[hybrid DFT (HSE06)] orthorhombic BaPb2O3 (Imma, orthorhombic): formation energy = -1.61 eV per atom
[DFT (r2SCAN)] monoclinic Zr2MoCN (C2, monoclinic) (remark: doubtful): electron-phonon coupling constant λ = 0.367, electrons' mean free path at 300 K = 3.963 nm
[rev-vdW-DF2] monoclinic Sr4GeTeI2 (P2/m, monoclinic) (remark: without LO-TO splitting): highest zone-center phonon = 161 cm⁻¹
[LAK] ScZnAsO (P4/nmm) (remark: doubtful: it includes the strain energy of another functional's geometry): formation energy = -1.80 eV per atom
[PET-OMAD-S (machine-learned potential)] tetragonal Ga2Te5 (I4/m, tetragonal), uniaxially strained by +2.4% along [001], zero transverse strain: energy relative to the unstrained cell = 3.562 meV/atom, uniaxial stress, positive in tension = 1.566 GPa
[DFT-PBEsol] monoclinic KNaAg2C4N4 (P2/m, monoclinic): formation energy = 0.09 eV per atom
[hybrid DFT (HSE06)] orthorhombic Ca6PtAg (Amm2, orthorhombic): volume = 33.4 Å³ per atom
[TM] orthorhombic CrP (Cmcm, orthorhombic): formation energy = -0.35 eV per atom; vs lab value: CrP (Pnma): formation enthalpy = -106.7 kJ/mol (298 K)
[DFT-PBEsol] hexagonal TiCuIn (P63/mmc, hexagonal): formation energy = -0.13 eV per atom
[DFT-PBEsol] rhombohedral Au3AgZn4 (R-3m, rhombohedral), shear strain of +1.12% between the [0001] and [11-20] directions (remark: without LO-TO splitting): highest zone-center phonon = 164 cm⁻¹
[DFT (r2SCAN)] tetragonal Pd7In (I4/mmm, tetragonal), [100] axis strained uniaxially by +1%: density of states within about 0.2 eV of the Fermi level = 1.167 states/eV per atom, energy relative to the unstrained cell = 0.303 meV/atom, uniaxial stress, positive in tension = 0.574 GPa
[DFT-PBEsol] CuMg2AlTe4 (I-42m): elastic Debye temperature = 204.0 K